DFT results

Within rev-vdW-DF2, the band of the C-H stretch of CH bonded to two C and Ru (the lower in wavenumber of 2 such; 3 modes per cell) at the reacting site after the step Ru(chd)(CO)3 → Ru(chd)(CO)2* + CO (chd = 1,3-cyclohexadiene) on α-cristobalite SiO$_2$(101) slab bearing 4.9 single silanols (≡Si-OH) per square nanometer of surface (in-plane cell area of 1.6 nm²) (remark: not checked against measurements; the product may have lower forms) is found to have an integrated IR absorption intensity per cell, polarised along the surface normal of 12 km/mol.